According to HSE, Zn3HfTaN5 (P2_1) (temperature: 300) has a lattice thermal conductivity along the most conductive direction at 300 K from the Boltzmann transport equation with HSE06 of 17.51 W/m-K, an average isotopically pure lattice thermal conductivity at 300 K (BTE, HSE06) of 17.11 W/m-K, a four-phonon scattering rate normalized to the total rate for heat-carrying phonons at 300 K (BTE at the HSE06 level) of 4.9 %, a phonon MFP at 50% of cumulative κL at 300 K from the HSE06 Boltzmann transport equation of 124.4 nm, a lattice contribution to the a-axis thermal conductivity at 300 K (HSE06 + BTE) of 17.49 W/m-K and a bb component of the lattice thermal conductivity tensor at 300 K (BTE with HSE06 force constants) of 17.21 W/m-K.
At the r2SCANh level, BaZrSb2O6 (P-3m1) shows a total magnetic moment per atom of 0.00 μB/atom.
At the PBEsol, with the gap widened to HSE06's level, wurtzite GeSi (P6_3mc) (carriers: holes) shows an ε∞ (scissor-corrected to the HSE06 gap) of 13.1 and a static relative permittivity εr with the bandgap opened to match HSE06 of 13.1.
According to r²SCAN, NiCuBe2 (Fm-3m) (spin-orbit: if heavy) has an electrical resistivity of a square nanowire 8 nm wide at 300 K (r2SCAN, with any SOC correction) of 12.3 μΩ-cm.
According to r²SCAN, the (10-11) surface of MgBe3GeN4 (P3m1) (remark: may be polar) has a surface energy σ of 1.38 J m-2.
According to r²SCAN, BeWN2 (R3m) (temperature: 300) has a lattice thermal conductivity κL in the c direction at 300 K from the phonon BTE with the r2SCAN functional of 39.84 W/m-K.
At the r2SCAN+rVV10 level, RuPtP6 (Pn-3) shows an average volume per atom of 16.3 Å³/atom.
At the r²SCAN level, BiCuS (P1) shows a hyperbolic window width ΔE of 0.00 eV, a chroma √(a*² + b*²) of 2, a lightness index L* of 73, a colour coordinate a* of 1, a b* color value (+ yellow, − blue) of 2 and a flat-surface solar absorptance of 57 %.
According to r2SCAN+rVV10, BeAl2Se4 (I-4) has an average volume per atom of 22.1 Å³/atom.
At the r2SCAN, Reuss's bound at 300 K level, ZnCo2O4 (P4_122) shows a bulk modulus (Reuss bound) at 300 K calculated with r²SCAN of 201.5 GPa.
At the r²SCAN level, Mg2Rh2B (Cmce) shows a total magnetic moment per atom of 0.00 μB/atom.
According to r²SCAN, InO (I4/mmm) has a volumetric mass density of 5.97 g cm⁻³, a signed distance to the hull of all other phases (positive above) of -5 meV/atom and a cohesive energy of 4.17 eV/atom.